Simulation summary

| crystal | case | theory | remark | E_removal (easiest site found, any ligands from the surface) [eV] |
|---|---|---|---|---|
| 2.7 nm⁻² HF adsorbed on β-Si3N4(0001) with 6.0 nm⁻² OH and 6.0 nm⁻² NH | removal of one surface atom as NH3(g), 1.50 nm² cell | HSE06//r2SCAN+rVV10 | not checked against measurements; a rebuilt layer, which a real surface needn't reach; an upper bound; the starting surface has a lower form | 0.41 |
| (000-1) face of 4H-SiC with one H on each top C atom, after adsorbing 24.4 O atoms per nm² | removal of one surface atom as CO2(g), 0.98 nm² cell | RPBE//r2SCAN+rVV10 | not checked against measurements; a rebuilt layer, which a real surface needn't reach; an upper bound; on the hexagonally stacked one of this polytype's two terraces | 4.24 |